Computed values

According to DD-r²SCANH with spin-orbit coupling, Nb2AsS10 (P21212) has a calculated electronic band gap of 2.29 eV.
According to r²SCAN+D4, LaZrIr (P4/nmm) has a density ρ of 9.49 g/cm3, an energy above the lowest-energy combination of other phases of -28 meV per atom and a Fermi-level density of states of 1.09 per eV per atom.
At the the Bethe-Salpeter equation for an X-ray absorption spectrum (on r²SCAN's bands) level, AgVOF4 (P21/c) (remark: at one of F's 4 sites) shows a σ_abs at the first F K-edge XAS peak (BSE) of 0.64 Mb.
At the HSE06, with r²SCAN's spin-orbit correction level, BeZn3Te4 (P-43m) shows a calculated bandgap of the photodiode absorber of 2.50 eV.
At the AMSET without the carriers' screening of phonons (r²SCAN's bands fitted to HSE06's, with spin-orbit coupling) level, ZnMg4Se5 (P21) (temperature: 900, bands: hse06, carriers: electrons, doping: 19) shows a thermoelectric power from AMSET for 10¹⁹ electrons/cm³ at 900 K of -240 μV K⁻¹, a (S²σ)_max (n-type, T = 900 K, AMSET) of 3.9 μW/(cm K²), an n-type PF_max at 900 K (AMSET, best axis) of 4.2 μW/(cm K²), a ratio of the maximum n-type power factor along the best axis to the worst-axis power factor at the same carrier concentration (AMSET, 900 K) of 1.1 and a maximum n-type thermoelectric figure of merit at 900 K for an assumed κ_L of 0.28.
According to HSE06, pyrochlore Y2Ti2O7 (Fd-3m) has a calculated E_g (direct) of 4.56 eV, a calculated SOC-corrected band gap of 4.54 eV, a density ρ of 5.02 g/cm3 and an energy above the lowest-energy combination of other phases of -5 meV per atom. In experiments on it, the density is 5030 kg/m³, or 5.03 g/cm³.
At the r2SCAN level, the (11-21) surface plane of InCu4Mn (P63mc) shows a surface energy γ of 1.54 J/m².
At the r²SCAN, with independent particles level, IrMn3La2Si4 (P-4m2) shows an imaginary part of the film's refractive index at 193 nm of 2.19 and a 193 nm refractive index (RI) of the film of 1.86.
According to HSE06, AgSbTeO6 (P-31c) has a calculated E_g (direct) of 1.92 eV.
At the r2SCAN level, the (111) surface of Ti2ZnAl (P4/mmm) shows a work function φ of 4.29 eV.
According to r2SCAN, PtTc5Zr6 (Immm) has a shear modulus of elasticity of 79 GPa and a Young's modulus of 206 GPa.
At the r2SCAN level, Ag3MgY2 (P-3m1) shows a bulk modulus B of 70 GPa.
At the r²SCAN, with independent particles level, Ga4Ti2Tb (I4/mmm) shows an imaginary part of the film's refractive index at 365 nm of 2.33 and a 365 nm refractive index (RI) of the film of 2.79.
At the r²SCAN+rVV10 level, the (100) surface plane of Bi6In2Sr5 (Pbam) shows a surface energy γ of 0.64 J/m².
At the r2SCAN level, Co4Mn3Si (R-3m) shows a ΔH_f of -0.30 eV/atom.
According to r2SCAN, GaInCu2SeS3 (P1) has a total magnetic moment per atom of 0.00 μB per atom.